Compound, Space group, System, Theory, Remark, Theoretical electronic band gap [eV], experiment
Sn₂S₃Te, #5, -, GW (G0W0 from PBE), -, 2.5, -
HfSn₃Se₄S₄, #160, "SL with (m, n) = (1, 1)", PBEsol, doubtful: the gap is so narrow that the bands may be crossed or inverted, 0.1, -
MgCdZn₂O₄, #115, "SL with (m, n) = (1, 1)", HSE06@PBE, -, 2.3, -
Zr₂SSe₃, #156, -, LDA, doubtful: the gap is so narrow that the bands may be crossed or inverted, 0.1, -
FePtNi₂, #25, -, LAK, -, 0.0, -
MoS₂, -, "2D sheet, double layer, interlayer rotation 180°, S at the Mo top site", PBE, -, 1.2, -
FeCoPt₂Pd₂Ni₂, #47, "SL with (m, n) = (2, 2)", PBEsol, -, 0.0, -
Ge₂SbBiSe₅, -, 2D sheet, HSE06, -, 1.0, -
anatase HfO2, I41/amd, -, HSEsol, -, 5.9, HfO2 (phase not stated): band gap 5.65 eV (300 K)
Y₂MnNiCo₂, #51, "SL with (m, n) = (1, 1)", r²SCAN, -, 0.0, -
B3 AlAs, -, -, GW (G0W0 from PBEsol), -, 2.0, "band gap 2.2 eV (zinc blende, 300 K)"
rocksalt MgSe, #225, -, PBEsol+SOC, -, 1.6, "MgSe (zincblende, F-43m): band gap 4.0 eV"
ScAu₃, #194, -, r²SCAN, -, 0.0, -
anti-Ruddlesden-Popper Ca₄P₂O, -, -, PBE0@PBE, -, 2.8, -
Sn2S2SeTe, P3m1, -, optB88-vdW, -, 0.0, -
Ba3NBi, P63/mmc, -, HSE06, -, 1.3, -